Calculated properties

## magnesium zinc oxide (MgZnO$_2$) [Cm]
PBEsol results
ΔE$_f$: -2.08 eV/atom

## C$_3$Si$_2$ [R3m]
PBEsol results
ΔE$_f$: 0.21 eV/atom

## silver lead phosphide (Ag$_3$PbP$_7$) [P2$_1$/m]
LDA results
ΔE$_f$: -0.04 eV/atom

## YGa3InN5 [Imm2]
PBE results
ΔE$_f$: -0.22 eV/atom

## hafnium titanium sulfide (HfTi$_3$S$_8$) [I$\bar{4}$2m]
r²SCAN results
remark: doubtful: it includes the strain energy of another functional's geometry
ΔE$_f$: -1.28 eV/atom

## niobium vanadium nitride (NbVN$_2$) [P$\bar{6}$m2]
PET-OMat-S (machine-learned potential) results
ΔE$_f$: -1.12 eV/atom

## yttrium titanium oxide (YTiO$_3$) [P6$_3$/mmc]
PBE results
ΔE$_f$: -3.20 eV/atom

## MgGeO$_3$ [C2/m]
r2SCAN+D3(BJ) results
remark: doubtful: it includes the strain energy of another functional's geometry
ΔE$_f$: -2.40 eV/atom
measured: MgGeO3 (phase not stated): formation enthalpy -1208.3 kJ/mol, or -2.5046 eV/atom (298 K)